First-principles data

At the HSE06 hybrid DFT level, a (112̄0) slab of rhombohedral CsAuF₆ (cesium gold fluoride) (space group R3̄m) (8.1 Å thick layer) shows an electron affinity χ of 5.69 eV. At the r2SCAN meta-GGA level, a (100) slab of tetragonal In₄AlP₅ (indium aluminum phosphide) (space group I4̄m2) (4.1 Å thick layer) shows an electron affinity χ of 3.55 eV. According to DFT (PBEsol), sulfur replacing selenium (S_Se) (site 1 of 2) in a sheet of ReSeTe (1/12 substitution) (remark: doubtful) has an electron affinity χ of 3.81 eV. According to HSE06 hybrid DFT, the (100) surface of SnO2 (space group Pnma) (9.2 Å film) has an electron affinity χ of 6.10 eV. As measured, SnO2 (P42/mnm) has an electron affinity of 5 eV.